Calculated properties

Task: estimate the PBEsol result for interstitial O in a stack of amorphous HfO2 between TiN(001) electrodes with 5.2 more O per nm² (2.3 Å inside the electrode from interface 1, 8.6×10¹³ per cm²) (remark: one site in one model; the defect moves or rebonds away from this site).
Answer: charge state of the O atom by Bader charge partitioning -1.35 e

Q: What does LAK give for O interstitial in an amorphous Ta$_{2}$O$_{5}$ stack between TiN(001) electrodes with 5.2 nm⁻² excess O (within the electrode, d = 2.3 Å from interface 1, 8.6×10¹³ cm^-2) (remark: one site in one model; the defect moves or rebonds away from this site)?
A: The charge state of the O atom by Bader charge partitioning is -1.44 e.

Q: What does LAK give for O interstitial in an amorphous Al$_{2}$O$_{3}$ stack between TaN(001) electrodes with 4.8 nm⁻² excess O (within the electrode, d = 3.3 Å from interface 1, 8.0×10¹³ cm^-2) (remark: one site in one model)?
A: The charge state of the O atom by Bader charge partitioning is -1.30 e.

Q: What does HSE06 give for O on B's site beside Cl on N's site in free-standing monolayer h-BN (remark: the same atoms are lower as another defect; such sites, shapes and spins missed their lab check)?
A: The O Bader charge, charge state -1 is -0.96 e, the nearest-neighbor Cl–B distance in charge state -1 is 1.79 Å and the Cl Bader charge, charge state -1 is -0.74 e.

Task: estimate the PBEsol result for O in place of N in the a-ZrO$_{2}$ stack between TiN(001) electrodes (N = 8.6×10¹³ cm⁻², inside the electrode at 4.2 Å from interface 1, first shell of 6 Ti) (remark: one site in one model).
Answer: charge state of the O atom by Bader charge partitioning -1.40 e

Task: estimate the r2SCAN+rVV10 result for a neutral O atom on C's site in H-covered 4H-SiC(0001) (0.98 nm² cell) (remark: includes a rearrangement of the surface; charges from the smooth valence density).
Answer: Bader charge of the O atom (in the second atomic layer) -1.72 e, Bader charge of the O atom (in the fourth atomic layer) -1.71 e and Bader charge of the O atom (in the sixth atomic layer) -1.74 e

Q: What does PBEsol give for O replacing N in the TaN(001) / a-HfO$_{2}$ / TaN(001) stack with 4.8 O atoms per nm² in excess (N = 8.0×10¹³ cm⁻², 0.9 Å from the electrode's outermost plane at interface 1, site with 1 Hf and 5 Ta bonds) (remark: one site in one model)?
A: The charge state of the O atom by Bader charge partitioning is -1.28 e.

Task: estimate the r2SCAN+rVV10 result for a neutral O atom on N's site in clean InN(0001)-(2×2) surface with In adatoms (1.30 nm² surface cell) (remark: the polar slab has an unscreened field).
Answer: Bader charge of the O atom (in the second atomic layer) -1.31 e, Bader charge of the O atom (in the fourth atomic layer) -1.31 e and Bader charge of the O atom (in the sixth atomic layer) -1.31 e

Q: What does r2SCAN give for the $\mathrm{O_{i}}$ defect in InAl$_{7}$N$_{8}$ (#8) (chemically ordered alloy)?
A: The Bader charge on O for defect charge state q = +1 is -1.06 e, the Bader charge on O for defect charge state q = 0 is -1.19 e and the Bader charge on O for defect charge state q = -2 is -1.75 e.

Q: What does r2SCAN give for O on P's site in zinc-blende BP (F-43m) (remark: this charge state isn't settled)?
A: The Bader charge on O for defect charge state q = -1 is -1.54 e.

Q: What does r2SCAN give for O interstitial in an W(110)/amorphous Al$_{2}$O$_{3}$/W(110) stack (within the electrode, d = 3.5 Å from interface 1, 8.8×10¹³ cm^-2) (remark: one site in one model; unstable Bader basins)?
A: The charge state of the O atom by Bader charge partitioning is -1.33 e.

Q: What does LAK give for O interstitial in an Pt(111)/amorphous SiO$_{2}$/Pt(111) stack (within the electrode, d = 3.9 Å from interface 1, 9.9×10¹³ cm^-2) (remark: one site in one model; run without spin)?
A: The charge state of the O atom by Bader charge partitioning is -0.87 e.

Task: estimate the LAK result for O replacing N in the TiN(001) / a-Al$_{2}$O$_{3}$ / TiN(001) stack with 5.2 O atoms per nm² in excess (N = 8.6×10¹³ cm⁻², inside the electrode at 4.3 Å from interface 1, first shell of 6 Ti) (remark: one site in one model).
Answer: charge state of the O atom by Bader charge partitioning -1.49 e

Q: What does r2SCAN+rVV10 give for the $\mathrm{O_{i}}$ defect in InAs?
A: The Bader charge on O for defect charge state q = 0 is -1.21 e.

Task: estimate the HSE06 result for O on N's site in a stack of orthorhombic Hf0.5Zr0.5O2 between TiN(111) electrodes with 5.6 more O per nm² (N = 6.3×10¹³ cm⁻², inside the electrode at 3.5 Å from interface 1, first shell of 6 Ti) (remark: one site in one model; run without spin).
Answer: charge state of the O atom by Bader charge partitioning -1.48 e

Q: What does HSE06 give for O interstitial in an electrode/dielectric/electrode stack of (010)-oriented monoclinic HfO$_{2}$ between Pt(111) (within the electrode, d = 2.9 Å from interface 1, 9.4×10¹³ cm^-2) (remark: one site in one model; run without spin)?
A: The charge state of the O atom by Bader charge partitioning is -0.85 e.

Task: estimate the r2SCAN+rVV10 result for interstitial O in wurtzite CdSe (P63mc).
Answer: Bader charge on O for defect charge state q = +1 -1.03 e and Bader charge on O for defect charge state q = 0 -1.09 e

Task: estimate the r2SCAN result for the $\mathrm{O_{C}}$ defect in 4H-SiC (Wyckoff 2b site, 4-fold coordinated by Si, mean neighbour distance 1.88 Å).
Answer: Bader charge on O for defect charge state q = +2 -1.69 e, Bader charge on O for defect charge state q = +1 -1.72 e and Bader charge on O for defect charge state q = 0 -1.77 e

Task: estimate the PBEsol result for O replacing N in the TaN(001) / a-SiO$_{2}$ / TaN(001) stack with 4.0 O atoms per nm² in excess (N = 8.0×10¹³ cm⁻², inside the electrode at 3.5 Å from interface 2, first shell of 6 Ta) (remark: one site in one model; the defect moves or rebonds away from this site).
Answer: charge state of the O atom by Bader charge partitioning -1.27 e

Q: What does r2SCAN give for the $\mathrm{O_{F}}$ defect in rutile MgF$_{2}$?
A: The Bader charge on O for defect charge state q = +1 is -0.23 e, the Bader charge on O for defect charge state q = 0 is -0.88 e and the Bader charge on O for defect charge state q = -1 is -1.66 e.

Q: What does r2SCAN+rVV10 give for the $\mathrm{O_{S}}$ defect in wurtzite CdS (#186)?
A: The Bader charge on O for defect charge state q = 0 is -1.21 e.

Task: estimate the PBEsol result for O interstitial in an Mo(110)/amorphous Al$_{2}$O$_{3}$/Mo(110) stack (within the electrode, d = 3.3 Å from interface 1, 8.9×10¹³ cm^-2) (remark: one site in one model).
Answer: charge state of the O atom by Bader charge partitioning -1.24 e

Task: estimate the PBEsol result for O on C's site in a stack of amorphous HfO2 between Ti3AlC(001) electrodes (2.0 Å inside the electrode from interface 1, at a site bonded to 6 Ti, 7.2×10¹³ per cm²) (remark: one site in one model).
Answer: charge state of the O atom by Bader charge partitioning -1.51 e

Q: What does HSE06 give for interstitial O in a stack of amorphous Al2O3 between Ru(0001) electrodes (3.5 Å inside the electrode from interface 1, 10.5×10¹³ per cm²) (remark: one site in one model; run without spin)?
A: The charge state of the O atom by Bader charge partitioning is -0.99 e.